Crystal	Symmetry	System	Functional	Remark	Result
AlH2I adsorbed on the Al-terminated Al3Ti(110) surface	-	-	RPBE//rev-vdW-DF2	the same calculation in rev-vdW-DF2 missed its lab check	adsorption energy, with more negative values meaning stronger binding -1.49 eV; E_form (ref. Al(s), HI(g), H2(g)) -1.61 eV
antipolar Pbca phase of HfO2 with 6.25% of the cations replaced by Al, another 6.25% by Sc and 3.12% of the O atoms removed for charge compensation	-	cell and ions relaxed to zero stress, single Hf28Al2Sc2O62 SQS cell	LDA	not checked against measurements	shortest cell edge in the pseudocubic setting 4.950 Å; intermediate edge length of the pseudocubic cell 4.988 Å; longest pseudocubic axis 5.127 Å
monoclinic hafnium dioxide	-	N interstitial complexed with Sn incorporated on the Hf sublattice, charge -1, on the O site with 3 Hf at 2.04 to 2.14 Å, atom: Sn with 1 N at 2.06 Å and 6 O at 2.07 to 2.29 Å, part of the defect	r2SCAN ΔSCF	such values missed their lab check, which had only other elements	Sn 3d core-level shift with respect to Sn_Hf in the 0 charge state -0.39 eV; initial-state Sn 3d binding-energy shift with respect to the Sn_Hf defect with charge 0 -0.26 eV; core-hole screening contribution to the Sn 3d binding-energy shift with respect to substitutional Sn_Hf with charge 0 -0.13 eV
a-In-Ga-O (cation ratio In:Ga = 3:1)	-	H atom (of a hydroxyl; nearest O at 0.973 and 2.29 Å; its O has In at 2.21 Å (which has 6 O), In at 2.25 Å (6 O), In at 2.41 Å (7 O)) at interstitial H (charge +1; as a hydroxyl; nearest metals In at 2.7 Å, In at 2.8 Å, In at 2.8 Å, Ga at 3.0 Å and In at 3.2 Å)	r²SCAN	such values missed their lab check, which had only other elements; a learned potential made the glass; includes a lasting rearrangement of the glass	²H NMR quadrupolar coupling parameter C_Q 0.278 MHz; EFG asymmetry parameter η 0.02
inverse spinel zinc orthostannate	No. 91	Pb incorporated on the Zn sublattice, Wyckoff 4c, CN = 4 (O), d_avg = 1.99 Å	r²SCAN	-	net atomic charge of Pb from Bader analysis, defect charge state +2 2.05 e; net atomic charge of Pb from Bader analysis, defect charge state +1 1.70 e; net atomic charge of Pb from Bader analysis, defect charge state 0 1.43 e
gas-phase ion-pair formation e⁻ + nPrNH2 → nPr⁺ (rearranged) + NH2⁻ + e⁻	-	parent molecule: propylamine	CCSD(T)//ωB97X-D3(BJ)	not checked against measurements	thermochemical reaction threshold ΔE(0 K) 10.14 eV
[MoO2(C4H5O6)(OH)(H2O)] dissolved in water	-	distorted octahedral, singlet, ligand bound by 1 alcohol OH and 1 carboxyl O, protonated at alcohol O, carboxyl O and coordinated alcohol O; ligand, in any protonation state: L-tartrate	ωB97M-V/SMD//B3LYP-D4 with no outer waters	-	Mo IAO atomic charge 1.88 e; intrinsic atomic orbital charge on the L-tartrate ligand -0.42 e; hydroxo ligand charge q(OH) from IAO population analysis -0.37 e; total IAO partial charge of the H₂O ligand 0.07 e; average net charge per oxo ligand from IAO population analysis -0.58 e; partial charge on the most positive H atom from intrinsic atomic orbital analysis 0.443 e
a-Al2O3 with OH coverage of 7.2 nm⁻²	-	surface O atom (bonded to H and 2 Al; donating an H bond to O; 2.5 Å below the adsorbate-free surface's top heavy atom) beside intact adsorbed SiCl4, 0.90 nm⁻² coverage	PBEsol ΔSCF on r2SCAN+rVV10 geometries	its lab check passed, but had no case like this; one small patch, and a learned potential made the glass; the surface is metastable, as it has a lower form; a bond of the surface opens	O 1s core ionization energy (relative to the vacuum level of the surface with no adsorbate, calibrated using one experimental peak) 538.00 eV; O 1s core-level shift with respect to the substrate line 1.96 eV
As-site-doped InAs (F-43m) with 6.6×10²⁰ C atoms per cm³ (3.7% of that sublattice)	-	neutral dopant repeated periodically, cell clamped at the dopant-free r2SCAN+rVV10 lattice, SO coupling ignored	TASK on r2SCAN geometries	the same calculation in HSE06 missed its lab check	increase in the optical gap ΔEg,opt (undoped host, rigid bands, equal hole density) 0.403 eV; optical effective mass of the undoped host at the same hole concentration in the rigid-band approximation 0.464 m_e; ħω_p (unscreened, undoped host in the RBA, equal hole density) 1.40 eV
amorphous HfO2 between TiN(001) electrodes with 5.2 more O per nm²	-	Hf atom (bonded to 6 O at 2.05 to 2.19 Å; 3.0 Å from the defect's centre; 2.9 Å into the amorphous HfO2 from the electrode's outer plane) at an N vacancy (in the electrode's outer plane) in a stack	PBEsol ΔSCF on r2SCAN geometries	atoms' shifts narrowly missed their lab check; one small model of the interface; the stack has a lower, rebuilt form; atoms move off their sites; the shift's zero is unsure by a few tenths of an eV; the frozen core made Hf's shifts 21% too large in test molecules	Hf 4f binding energy shift with respect to the average in defect-free amorphous HfO2 at 3–5.5 Å from the metal 0.21 eV; frozen-orbital (initial-state) contribution to the Hf 4f BE shift relative to the mean line of defect-free amorphous HfO2 at 3–5.5 Å from the metal 0.43 eV; final-state binding-energy shift ΔE_final of Hf 4f w.r.t. the site average in pristine a-HfO2 at a distance of 3 to 5.5 Å from the metal -0.22 eV
CH4 adsorbed on bare Si0.5Ge0.5(100), with buckled dimers (p(2×2))	-	coverage 0.82 per nm², intact	ωB97M-V//r2SCAN+rVV10	the same calculation in r2SCAN+rVV10 missed its lab check; one random arrangement of the alloy	Ead (negative values indicate attraction to the surface) -0.24 eV
the reaction SiHF3* → SiF3* + H* on Si-terminated PtSi(011) (axes b < a < c)	-	-	r2SCAN+rVV10//rev-vdW-DF2	not checked against measurements	reaction energy at infinite separation of the adsorbed species -1.47 eV